With HSE06 on r2SCAN geometries, we obtain for a Ga atom (bonded to 4 O; 3.75 Å from the defect) at an O vacancy holding two H (charge 0; as two H on metals; the missing O was bonded to 2 Ga and 1 Zn; nearest metals Ga at 1.9 Å, Zn at 2.1 Å, Ga at 2.2 Å, In at 3.4 Å and Ga at 3.7 Å) in low-density amorphous InGaZnO₄ (5.24 g/cm³) (remark: such values missed their lab check; a learned potential made the glass) a quadrupole coupling C_Q of ⁷¹Ga of -16.6 MHz.

With HSE06 on r2SCAN geometries, we obtain for a Ga atom (with a share of the trapped electrons; neighbours O at 1.89, 1.94, 1.95 and 2.07 Å; nearest metal In at 2.75 Å; 1.75 Å from the defect) at an O vacancy (charge 0; the missing O was bonded to 1 In and 2 Ga; nearest metals In at 1.6 Å, Ga at 1.7 Å, Ga at 2.1 Å, Ga at 3.5 Å and Ga at 3.7 Å) in a-InGaZnO (In:Ga:Zn = 1:2:1) (remark: such values missed their lab check; a learned potential made the glass) a quadrupole coupling C_Q of ⁷¹Ga of 22.4 MHz and a field-gradient asymmetry η of 0.15.

Calculations on a Ga atom (bonded to 4 O; 3.68 Å from the defect) at interstitial H (charge -1; as H on metal; nearest metals In at 1.9 Å, In at 2.0 Å, In at 2.8 Å, In at 3.1 Å and In at 3.4 Å) in amorphous In-Ga-Zn oxide (In:Ga:Zn = 2:2:1) with HSE06 on r2SCAN geometries (remark: such values missed their lab check; a learned potential made the glass; usually not the lowest form at this charge) yield a quadrupole coupling C_Q of ⁷¹Ga of 16.1 MHz.

Calculations on a Ga atom (bonded to 4 O; 1.79 Å from the defect) at an O vacancy (charge +2; the missing O was bonded to 1 Ga and 2 Zn; nearest metals Ga at 1.8 Å, Zn at 2.1 Å, Zn at 2.2 Å, Ga at 3.2 Å and Zn at 3.5 Å) in amorphous gallium-zinc oxide (1:1 Ga:Zn) with HSE06 on r2SCAN geometries (remark: such values missed their lab check; a learned potential made the glass; the sign means little, as η is near 1) yield a quadrupole coupling C_Q of ⁷¹Ga of 29.9 MHz.

Calculations on a Ga atom (bonded to 4 O; to 5 O without the defect; 2.36 Å from the defect) at an O vacancy holding one H (charge +1; as H on metal; the missing O was bonded to 2 In and 2 Ga; nearest metals In at 2.2 Å, Ga at 2.4 Å, Ga at 2.4 Å, In at 2.8 Å and Ga at 3.4 Å) in amorphous indium-gallium oxide (1:1 In:Ga) with LAK on r2SCAN geometries (remark: such values missed their lab check; a learned potential made the glass) yield a quadrupole coupling C_Q of ⁷¹Ga of -17.7 MHz.

Calculations on a Ga atom (bonded to 4 O at 1.83 to 1.89 Å) in a-InGaZnO (In:Ga:Zn = 1:3:2) (defect-free, quenched sample 4) with r²SCAN (remark: such values missed their lab check; a learned potential made the glass) yield a quadrupole coupling C_Q of ⁷¹Ga of 13.8 MHz and a field-gradient asymmetry η of 0.20.

With r²SCAN, we obtain for a Ga atom (bonded to 5 O; 3.49 Å from the defect) at an O vacancy (charge 0; the missing O was bonded to 1 In and 2 Ga; nearest metals Ga at 1.6 Å, Ga at 1.7 Å, In at 2.2 Å, In at 3.3 Å and Ga at 3.5 Å) in amorphous indium-gallium oxide (1:2 In:Ga) (remark: such values missed their lab check; a learned potential made the glass) a quadrupole coupling C_Q of ⁷¹Ga of -9.9 MHz and a field-gradient asymmetry η of 0.65.

Calculations on a Ga atom (bonded to 5 O; 3.50 Å from the defect) at an O vacancy (charge +2; the missing O was bonded to 3 Ga; nearest metals Ga at 2.3 Å, Ga at 2.4 Å, Ga at 2.7 Å, Ga at 3.0 Å and Ga at 3.3 Å) in Ga₂O₃ in the amorphous phase with r²SCAN (remark: such values missed their lab check; a learned potential made the glass) yield a quadrupole coupling C_Q of ⁷¹Ga of -16.7 MHz and a field-gradient asymmetry η of 0.17.

With HSE06 on r2SCAN geometries, we obtain for a Ga atom (bonded to 4 O; 3.60 Å from the defect) at an O vacancy holding one H (charge -1; as H on metal; the missing O was bonded to 2 Ga and 1 Zn; nearest metals Ga at 1.2 Å, Ga at 1.8 Å, Zn at 2.5 Å, Ga at 3.3 Å and Ga at 3.3 Å) in amorphous Ga-Zn oxide (Ga:Zn = 5:1) (remark: such values missed their lab check; a learned potential made the glass; metals trap two of the electrons, and in HSE06 such forms are almost never as stable as charge +1) a quadrupole coupling C_Q of ⁷¹Ga of -15.0 MHz.

Calculations on a Ga atom (bonded to 4 O; 2.29 Å from the defect) at interstitial H (charge +1; as a hydroxyl; nearest metals Ga at 2.3 Å, Ga at 2.5 Å, Zn at 2.7 Å, Ga at 3.3 Å and In at 3.3 Å) in a-InGaZnO (In:Ga:Zn = 2:1:2) with r²SCAN (remark: such values missed their lab check; a learned potential made the glass; includes a lasting rearrangement of the glass) yield a quadrupole coupling C_Q of ⁷¹Ga of 20.5 MHz and a field-gradient asymmetry η of 0.69.

With HSE06 on r2SCAN geometries, we obtain for a Ga atom (bonded to 4 O; 3.83 Å from the defect) at an O vacancy holding two H (charge 0; as two H on metals; the missing O was bonded to 2 In and 1 Zn; nearest metals In at 2.0 Å, Zn at 2.3 Å, In at 2.4 Å, Ga at 2.8 Å and Ga at 3.4 Å) in amorphous In-Ga-Zn oxide (In:Ga:Zn = 3:2:1) (remark: such values missed their lab check; a learned potential made the glass) a quadrupole coupling C_Q of ⁷¹Ga of 29.5 MHz.

With HSE06 on r2SCAN geometries, we obtain for a Ga atom (bonded to 4 O; 3.94 Å from the defect) at an O vacancy holding one H (charge +1; as H on metal; the missing O was bonded to 1 In and 3 Ga; nearest metals Ga at 2.0 Å, In at 2.3 Å, Ga at 2.4 Å, Ga at 2.9 Å and In at 3.6 Å) in amorphous indium-gallium oxide (1:5 In:Ga) (remark: such values missed their lab check; a learned potential made the glass) a quadrupole coupling C_Q of ⁷¹Ga of 25.4 MHz.

Calculations on a Ga atom (bonded to 4 O; 3.20 Å from the defect) at interstitial H (charge -1; as H on metal; nearest metals Zn at 1.7 Å, Zn at 1.7 Å, Ga at 2.5 Å, Zn at 3.0 Å and Ga at 3.2 Å) in a-InGaZnO (In:Ga:Zn = 1:1:2) with LAK on r2SCAN geometries (remark: such values missed their lab check; a learned potential made the glass; usually not the lowest form at this charge) yield a quadrupole coupling C_Q of ⁷¹Ga of -11.8 MHz.

With r²SCAN, we obtain for a Ga atom (neighbours O at 1.84, 1.93, 1.96 and 2.08 Å; H at 1.60 Å; nearest metal Ga at 2.86 Å; 1.6 Å from the defect) at interstitial H (charge -1; as H on metal; nearest metals Ga at 1.6 Å, Ga at 1.7 Å, Ga at 2.9 Å, Ga at 3.1 Å and Ga at 3.2 Å) in a-InGaZnO (In:Ga:Zn = 1:4:1) (remark: such values missed their lab check; a learned potential made the glass; usually not the lowest form at this charge) a quadrupole coupling C_Q of ⁷¹Ga of -15.7 MHz and a field-gradient asymmetry η of 0.19.

Calculations on a Ga atom (bonded to 5 O; 2.27 Å from the defect) at interstitial H (charge -1; as H on metal; nearest metals In at 1.7 Å, Ga at 2.3 Å, In at 3.0 Å, Ga at 3.2 Å and Ga at 3.2 Å) in amorphous In-Ga oxide (In:Ga = 3:1) with r²SCAN (remark: such values missed their lab check; a learned potential made the glass; the structure isn't a minimum in HSE06; usually not the lowest form at this charge; includes a lasting rearrangement of the glass) yield a quadrupole coupling C_Q of ⁷¹Ga of -10.9 MHz and a field-gradient asymmetry η of 0.58.